Simulation summary

DFT-PBE predicts that Co(Fe)⁰ in quaternary Heusler VFeCoSi (32-atom cell) has a mean outward displacement of first-shell atoms from the defect site of 0.012 angstrom and a largest host-atom relaxation distance of 0.022 angstrom. DFT-PBEsol gives Vac(Mn)⁰ in MnFeAuAl in F-43m (32-atom cell) a mean outward displacement of first-shell atoms from the defect site of -0.067 angstrom and a largest host-atom relaxation distance of 0.094 angstrom. DFT-PBEsol predicts that a neutral Si vacancy in LiBSiO4 in I-4 (35-atom cell) has a mean outward displacement of first-shell atoms from the defect site of 0.241 angstrom and a largest host-atom relaxation distance of 0.256 angstrom. DFT-r2SCAN predicts that Vac(S)⁰ (site 1 of 2) in β-NaFeO2-type lithium gallium disulfide (32-atom cell) has a mean outward displacement of first-shell atoms from the defect site of -0.109 angstrom and a largest host-atom relaxation distance of 0.543 angstrom. PBE+D3(BJ) predicts that Vac(Se)⁰ (site 3 of 4) in WMo3Se8 in P-6m2 (36-atom cell) has a mean outward displacement of first-shell atoms from the defect site of -0.021 angstrom and a largest host-atom relaxation distance of 0.052 angstrom. DFT-PBEsol predicts that a neutral O vacancy in MgCr2O4 in I41/amd (28-atom cell) has a mean outward displacement of first-shell atoms from the defect site of -0.070 angstrom and a largest host-atom relaxation distance of 0.132 angstrom. DFT-r2SCAN predicts that Sb(Sn)⁰ in rock-salt tin antimonide in Fm-3m (32-atom cell) has a mean outward displacement of first-shell atoms from the defect site of 0.005 angstrom and a largest host-atom relaxation distance of 0.005 angstrom. DFT-r2SCAN gives Vac(S)⁰ (site 2 of 3) in Zn4S3Se in P3m1 (32-atom cell) a mean outward displacement of first-shell atoms from the defect site of -0.195 angstrom and a largest host-atom relaxation distance of 0.597 angstrom. r2SCAN+D3(BJ) predicts that W(Mo)⁰ in MoWSe4 in P-3m1 (36-atom cell) has a mean outward displacement of first-shell atoms from the defect site of 0.000 angstrom and a largest host-atom relaxation distance of 0.004 angstrom. DFT-PBEsol gives Vac(Si)⁰ (site 3 of 5) in SiGe in Cm (30-atom cell) a mean outward displacement of first-shell atoms from the defect site of -0.294 angstrom and a largest host-atom relaxation distance of 0.494 angstrom. PBE+D3(BJ) predicts that a neutral vanadium antisite on the tungsten site (site 2 of 2) in VW2NbS8 in Pmm2 (24-atom cell) has a mean outward displacement of first-shell atoms from the defect site of -0.050 angstrom and a largest host-atom relaxation distance of 0.052 angstrom. DFT-PBE gives Vac(Al)⁰ (next to 2 As and 2 Sb) in Al2AsSb in P-4m2 (32-atom cell) a mean outward displacement of first-shell atoms from the defect site of -0.224 angstrom and a largest host-atom relaxation distance of 0.319 angstrom. PBE+D3(BJ) gives Vac(S)⁰ in gallium monosulfide in R-3m (under +2.4% of biaxial strain in the (0001) plane, 52-atom cell) a mean outward displacement of first-shell atoms from the defect site of -0.224 angstrom and a largest host-atom relaxation distance of 0.248 angstrom. DFT-PBE predicts that Si(Ti)⁰ in C54 titanium disilicide in Fddd (under -3% of biaxial strain in the (010) plane, 36-atom cell) has a mean outward displacement of first-shell atoms from the defect site of 0.049 angstrom and a largest host-atom relaxation distance of 0.107 angstrom. DFT-r2SCAN predicts that a neutral Ga vacancy in InGaAl2N4 in I-4 (40-atom cell) has a mean outward displacement of first-shell atoms from the defect site of 0.275 angstrom and a largest host-atom relaxation distance of 0.277 angstrom. DFT-PBEsol gives a neutral Ga-on-Al antisite (site 2 of 2) in In2GaAl2As5 in Cm (30-atom cell) a mean outward displacement of first-shell atoms from the defect site of -0.001 angstrom and a largest host-atom relaxation distance of 0.004 angstrom. DFT-PBEsol predicts that Hf(Ti)⁰ in hafnium titanate in I-4m2 (under -1.6% of biaxial strain in the (001) plane, 30-atom cell) has a mean outward displacement of first-shell atoms from the defect site of 0.081 angstrom and a largest host-atom relaxation distance of 0.100 angstrom. DFT-PBEsol gives Vac(C)⁰ (next to 5 Hf and 1 Zr) in HfZrC2 in P4/nmm (32-atom cell) a mean outward displacement of first-shell atoms from the defect site of 0.073 angstrom and a largest host-atom relaxation distance of 0.074 angstrom. DFT-PBEsol predicts that Vac(P)⁰ (next to 3 Al and 1 In) in InAl2P2As in P3m1 (24-atom cell) has a mean outward displacement of first-shell atoms from the defect site of -0.241 angstrom and a largest host-atom relaxation distance of 1.105 angstrom. DFT-PBEsol predicts that Vac(In)⁰ (next to 2 N and 2 P) in In3NPAs in Imm2 (30-atom cell) has a mean outward displacement of first-shell atoms from the defect site of -0.193 angstrom and a largest host-atom relaxation distance of 0.829 angstrom. DFT-PBE gives Vac(Mg)⁰ in CaMgHf2P4 in P4/mmm (32-atom cell) a mean outward displacement of first-shell atoms from the defect site of -0.036 angstrom and a largest host-atom relaxation distance of 0.108 angstrom. DFT (LDA) predicts that a neutral In vacancy (site 2 of 2) in In2Ga2AlN5 in R3m (40-atom cell) has a mean outward displacement of first-shell atoms from the defect site of 0.098 angstrom and a largest host-atom relaxation distance of 0.119 angstrom. DFT-PBE gives Vac(Cl)⁰ (site 3 of 3) in K3Mn2Cl7 in I4/mmm (24-atom cell) a mean outward displacement of first-shell atoms from the defect site of 0.287 angstrom and a largest host-atom relaxation distance of 0.287 angstrom. PBE+D3(BJ) predicts that Vac(Te)⁰ (site 1 of 3) in Ga2TeSe in Cm (36-atom cell) has a mean outward displacement of first-shell atoms from the defect site of -0.357 angstrom and a largest host-atom relaxation distance of 0.528 angstrom.